Simulation summary

At the r2SCAN+rVV10 level, orthorhombic CaVS3 (#62) shows a formation enthalpy of -1.57 eV per atom. At the AM05 level, trigonal ordered Ta0.5Nb0.5P (#156) shows a mean density of states in a window of roughly ±0.2 eV centred on EF of 0.534 states/eV per atom. At the TPSS level, hexagonal Sc3Co2Al4 (#174) (AFM, alternating (0001) planes) shows a net spin moment of 0.06 Bohr magnetons per atom. According to DFT-PBEsol, CsLiOsO4 (I-4) has a min. optical phonon freq. at Γ (imag. as negative) of 65.53 1/cm. According to r2SCAN-L, orthorhombic ZnGa3 (#65) has a computed band gap of 0.00 eV. According to DFT (LDA), YO2 (Fm-3m) (remark: doubtful: it includes the strain energy of another functional's geometry) has a formation enthalpy of -3.06 eV per atom. According to GW (G₀W₀@HSE06), trigonal Ti3Br2Cl4 (#156) has a computed band gap of 1.06 eV. According to HISS, orthorhombic Sr4Cu6AlGa (#42) (keeping the Sr4Au6AlGa lattice) has a mean density of states in a window of roughly ±0.4 eV centred on EF of 0.484 states/eV per atom. According to DFT-HSE06, trigonal SrCu2GeSb2 (#164) (ε_biax = +2% in the (0001) plane, all other strains zero) has a mean density of states in a window of roughly ±0.2 eV centred on EF of 0.062 states/eV per atom, an E(ε) − E(0) of 8.503 meV per atom and a mean in-plane stress (negative in compression) of 2.814 GPa. According to N12, orthorhombic In2ZnN (#63) (uniaxial strain ε = -1.5% along [100]) has a mean density of states in a window of roughly ±0.2 eV centred on EF of 0.219 states/eV per atom. At the r2SCAN+D3(BJ) level, trigonal WSSe (#156) shows a CBM effective mass of 0.41 m_0. According to mTASK, O1-NiO2 has a computed direct gap Eg,dir of 2.005 eV. According to DFT-PBEsol, monoclinic Ag2CdSiS3Te (#6) has a CBM effective mass of 0.14 m_0. According to DFT-r2SCAN, Rb2AgF5 (P4/mmm) (-0.5% uniaxial strain along [100]) has a c of 4.358 Å, a crystal density of 3.996 g/cc, an average nearest-neighbour interatomic distance of 2.271 Å, a shortest Rb–X distance (X in the first shell) of 2.977 Å, a maximum first-shell Rb–neighbour separation r_max of 3.038 Å and an avg. transverse strain εT of 0.073 %. At the LAK level, cubic Fr2TeCl6 (#225) shows a CBM effective mass of 0.64 m_0. At the DFT-r2SCAN level, HfScIr2 (P42/mmc) (+3.6% uniaxial strain along [100], other dimensions held) shows an average nearest-neighbour interatomic distance of 2.833 Å, a shortest Hf–X distance (X in the first shell) of 2.820 Å and a maximum first-shell Hf–neighbour separation r_max of 2.848 Å. According to DFT (LDA), orthorhombic C2Cl3N (#36) (3 GPa) has a direction-averaged hole mass mh (harmonic mean) of 1.469 m_0. At the BEEF-vdW level, tetragonal TaMnNi2 (#139) (keeping the TaMnPt2 lattice) shows a mean density of states in a window of roughly ±0.2 eV centred on EF of 0.926 states/eV per atom, an average Fermi velocity of 3.081 10⁵ m/s, a spin polarisation in the vicinity of the Fermi level of -56.07 % and a maximum site-projected spin moment of 3.089 μ_B. At the MACE-MPA-0+D3(BJ) (machine-learned potential) level, tetragonal Rb2SCl4 (#139) shows a G_VRH of 8.68 GPa, a VRH Young's modulus of 21.79 GPa, a c11 of 34.18 GPa, a c12 of 7.33 GPa, a c13 of 8.17 GPa and a c33 of 20.72 GPa. According to MS1, monoclinic K2Te5 (#12) has a computed direct gap Eg,dir of 0.540 eV. According to PET-OMat-S (machine-learned potential), monoclinic AuAg2Te2 (#12) has a mean atomic volume of 25.3 A^3/atom. According to DFT-HSE06, tetragonal Hf2MnFeIr2Al2 (#115) (remark: doubtful: the run may have ended in a false, metastable or unconverged electronic or spin state) has a net spin moment of 0.12 Bohr magnetons per atom. According to DFT (LDA), orthorhombic NaAg3HfS4 (#46) (remark: doubtful: it includes the strain energy of another functional's geometry) has a formation enthalpy of -0.68 eV per atom. According to WC, Ni3Te4 (R-3m) has a mean density of states in a window of roughly ±0.2 eV centred on EF of 0.767 states/eV per atom. At the PET-OMAD-S (machine-learned potential) level, rhombohedral CdGa4P4S (#160) shows a min. optical phonon freq. at Γ (imag. as negative) of 41.34 1/cm. According to MACE-MPA-0 (machine-learned potential), trigonal Ca2MnS3 (#164) (keeping the Ca2MgS3 lattice) has a G_VRH of 35.61 GPa, a VRH Young's modulus of 90.21 GPa, a c11 of 110.1 GPa, a c12 of 43.27 GPa, a c13 of 40.08 GPa and a c33 of 113.1 GPa. According to DFT-r2SCAN, rhombohedral Ta3Nb4Co6 (#166) has an a-axis lattice constant of 4.955 Å, a c of 25.80 Å, a crystal density of 11.51 g/cc and an average nearest-neighbour interatomic distance of 2.526 Å. According to DFT-HSE06, orthorhombic Li2HgGeS2Se2 (#42) ((001) plane strained biaxially by +1%) has an a-axis lattice constant of 8.034 Å, a b-axis length of 8.205 Å, a c of 11.21 Å, a crystal density of 4.575 g/cc, an average nearest-neighbour interatomic distance of 2.363 Å and a shortest S–X distance (X in the first shell) of 2.232 Å. At the DFT-PBEsol level, BeHgZn2Se4 (R3m) shows a mean atomic volume of 22.5 A^3/atom. According to DFT-PBEsol, hexagonal SrCuSi (#194) has a mean density of states in a window of roughly ±0.2 eV centred on EF of 0.699 states/eV per atom. According to DFT-PBEsol, tetragonal NbCo2Pt (#123) has a min. optical phonon freq. at Γ (imag. as negative) of 130.4 1/cm. According to DFT-r2SCAN, hexagonal Ti4Al3 (#191) (uniaxial strain ε = +2% along [11-20]) has a computed band gap of 0.00 eV.